orthorhombic V3WCo2Ge3 (Amm2, No. 38) by SevenNet-l3i5 (machine-learned potential) (remark: doubtful: it relaxed to a cell whose proportions differ from the given one's by over 8%) -> polycrystalline shear modulus in the Voigt-Reuss-Hill approximation 38.42 GPa, modulus of elasticity (Hill average) 108.1 GPa, Poisson's ratio (Hill) 0.407, aggregate compressional wave velocity V_P 5.216 km s⁻¹, isotropic aggregate V_S 2.061 km s⁻¹, Debye characteristic temperature from elastic data 290.5 K
monoclinic Sc3Au2Al4 (C2/m, No. 12) by SevenNet-0 (machine-learned potential) -> polycrystalline shear modulus in the Voigt-Reuss-Hill approximation 27.61 GPa, modulus of elasticity (Hill average) 74.38 GPa, Poisson's ratio (Hill) 0.347, aggregate compressional wave velocity V_P 4.295 km s⁻¹, isotropic aggregate V_S 2.079 km s⁻¹, Debye characteristic temperature from elastic data 263.6 K
rhombohedral Mg2Zn3SSe4 (R3m, No. 160) by PET-MAD-S 1.6 (machine-learned potential) -> polycrystalline shear modulus in the Voigt-Reuss-Hill approximation 24.11 GPa, modulus of elasticity (Hill average) 63.27 GPa, elastic stiffness c11 94.44 GPa, elastic stiffness c12 37.98 GPa, elastic stiffness c13 33.09 GPa, elastic stiffness c33 107.4 GPa
Ir4Fe (R-3m) by MACE-MPA-0 (machine-learned potential) -> polycrystalline shear modulus in the Voigt-Reuss-Hill approximation 174.9 GPa, modulus of elasticity (Hill average) 448.6 GPa, elastic stiffness c11 645.1 GPa, elastic stiffness c12 243.8 GPa, elastic stiffness c13 192.4 GPa, elastic stiffness c33 560.0 GPa